Computed values

formula  space group  system  method  remark  result
InAlN2  Pna21  neutral N vacancy, site 4a at 0.06 0.6 0.35, N-rich  r²SCAN  -  E$_{form}$ 3.0 eV
tetragonal spinel copper manganite (110) surface  -  outermost layer a half layer of Cu, subsurface 2 O  r²SCAN  -  surface energy γ 0.6 J/m²
BeP$_{4}$Si$_{2}$Zn  I$\bar{4}$  Ce substitutional on Zn  r2SCAN with HSE06 band edges  -  ZPL (h⁺ capture at q = 0) 1.74 eV; Franck–Condon relaxation energy on hole trapping by the 0 charge state 0.30 eV; average vibrational quantum for hole capture by a center of charge 0 22 meV; classical activation barrier to radiationless hole capture at a centre of charge 0 1.76 eV; emission peak energy for radiative hole capture in charge state 0 1.44 eV; free-to-bound emission linewidth at 300 K (hole capture in charge state 0) 0.30 eV
Ir$_{2}$O$_{5}$  C2/c  -  r²SCAN  -  total DOS at the Fermi energy calculated with SOC 0.44 per eV per atom; cohesive energy E$_{c}$ including the spin-orbit interaction 4.64 eV atom⁻¹
thallium bismuth telluride (TlBiTe$_{2}$)  R$\bar{3}$m  Te on the Bi site  r2SCAN+rVV10 with HSE06 band edges  further charges may be stable  transition level (+1/-1) above E$_{v}$ 0.56 eV; transition level (+1/-1) below E$_{c}$ 0.10 eV
BaSi4O9  P-6c2  O vacancy, site 12l at 0.11 0.44 0.11  HSE  further charges may be stable  double donor level (+2/+1) above E$_{v}$ 2.08 eV; double donor level (+2/+1) below E$_{c}$ 4.11 eV; donor level (+1/0) above E$_{v}$ 3.00 eV; donor ionization energy (+1/0) 3.19 eV
3C-SiC  F-43m  Ca on Si's site  DD-RSH-CAM  -  emission FWHM at 300 K for electron capture in charge state +1 0.43 eV
SnO2  P42/mnm  F migration by the interstitial mechanism, rutile, charge +1  HSE  -  energy barrier for migration along [1 1 0] 1.96 eV